- ordered Hf$_{0.25}$Ti$_{0.25}$Zr$_{0.5}$O$_{2}$ (space group I$\bar{4}$2m), neutral antisite hafnium on the zirconium sublattice (HfZr), 48-atom cell, from the pure elements: r²SCAN (remark: doubtful) formation energy -0.10 eV
- Mg2 Si1 (space group Fm$\bar{3}$m), neutral magnesium vacancy (VMg), 24-atom cell, Mg-rich: PET-OMat-S (machine-learned potential) formation energy 1.73 eV
- Co1 Ni1 Pd1 (space group P3m1), neutral nickel vacancy (VNi), 27-atom cell, from the pure elements: PET-OMat-S (machine-learned potential) formation energy 1.62 eV
- Al1 As2 In2 P1 (space group Cm), neutral phosphorus vacancy (VP), 30-atom cell, from the pure elements: r²SCAN (remark: doubtful) formation energy 3.37 eV